## Re1 Sc1 Ta1 Zn1 (F-43m, no. 216), neutral Zn(Sc), 32-atom supercell, elemental reference states
PBEsol results
ΔE_f: 1.21 eV